## gaseous Rh(GeH2Cl)Cl2
PBE0-D3(BJ)//ωB97X-D3(BJ) results
energy of the singlet relative to the triplet: 13.2 kJ/mol

## gaseous Mo(CH3)2Cl2
PW6B95-D3(BJ)//ωB97X-D3(BJ) results
remark: the singlet is spin-contaminated, so the true gap may be twice this
energy of the singlet relative to the triplet: 36.8 kJ/mol